Calculations on the Al_As^0 defect (next to 1 Ga and 3 In) in indium gallium aluminum arsenide (In2GaAlAs4) (R3m) (32-atom supercell, referenced to the pure elements) with PBEsol yield a formation energy of 2.05 eV.
Calculations on SnSi2Ge3 (P3m1) with PBE yield a volume of 24.6 Å³/atom.
Calculations on the (010) surface of PtNiCu2 (C2/m) (5.3 Å film) with PBEsol yield a mean distance to the nearest neighbour of 2.453 Å, a distance between the film's outermost nuclei of 3.845 Å and a shortest distance between two atoms of 2.438 Å.
Calculations on a film, in (100) orientation, of TaGa3 intermetallic (approximately 10 Å thick) with revPBE yield a density of states within about 0.2 eV of the Fermi level of 0.428 states/eV per atom.
With PBEsol, we obtain for the (110) surface of B2 RuAl (Pm-3m) (10.6 Å film) a work function of 4.81 eV.
With PBEsol, we obtain for a 2D form of Sn3Ge3H2 a density of states within about 0.2 eV of the Fermi level of 0.050 states/eV per atom.
With SCAN, we obtain for Bi substituting for V in HfVTe4 (P2/m) (1 in 4) (remark: doubtful: it includes the strain energy of another functional's geometry) a substitution energy of 1.62 eV.
Calculations on barium calcium tantalum oxide (BaCa2Ta3O9) (P-3m1) with PBEsol yield a formation energy of -2.91 eV/atom.